Simulation summary

Q: What does ωB97M-V/SMD//B3LYP-D4 with no outer waters give for [Fe(C6H5O2)(H2O)4]⁺ dissolved in water (octahedral, quintet, ligand bound by 1 phenolic O and 1 phenolic OH, protonated at coordinated phenolic O; ligand, in any protonation state: catecholate)?
A: The Wiberg bond order from iron to the ligand's phenolic O is 0.31, the Wiberg bond order from Fe to the ligand's phenolic OH is 0.10, the lowest Wiberg index between iron and an aqua ligand is 0.14 and the largest Fe–water Wiberg bond order is 0.16.